Computed values

BaCoP2O7 in P21/c; r2SCAN+U shifted to the HSE06 gap; refractive index at 589 nm at 11° to the c axis 1.67; b-axis refractive index at 589 nm 1.68; n(589 nm) at 12° from the a axis 1.69
MgPu2O8 in C2/m, No. 12; r2SCAN shifted to the HSE06 gap; 589 nm index of refraction with vibration direction nearly normal to (001) 1.86; b-axis refractive index at 589 nm 2.54; n(589 nm) at 3° from the a axis 2.64
Ca2SiS4 in P2_1/m, No. 11; r2SCAN shifted to the HSE06 gap; b-axis refractive index at 589 nm 2.24; index of refraction for 589 nm light polarized perpendicular to the bc-plane 2.27; nc(589 nm) 2.28
Cu2CdSiSeS3 in Cm, No. 8; r2SCAN shifted to the HSE06 gap; b-axis refractive index at 589 nm 2.78; nc(589 nm) 2.78; index of refraction for 589 nm light polarized perpendicular to the bc-plane 2.85